RhMg$_2$Si (10$\bar{1}$0) surface [No. 194], 3.6 Å thick film by HISS (remark: doubtful: it includes the strain energy of another functional's geometry) → surface energy per unit area 1.45 J m-2
TiPt5 [Cmmm], (100) surface, 9.7 Å film by AM05 (remark: doubtful: it includes the strain energy of another functional's geometry) → surface energy per unit area 2.59 J m-2
Bi$_2$O$_2$S (bismuth oxysulfide) [No. 58], (100) face, 7.6 Å thick film by LDA (remark: doubtful: it includes the strain energy of another functional's geometry) → surface energy per unit area 0.69 J m-2
Rb2KAt3 [P-3m1], (11-20) facet, 10.4 Å thin film by PET-MAD-S 1.6 (machine-learned potential) → surface energy per unit area 0.16 J m-2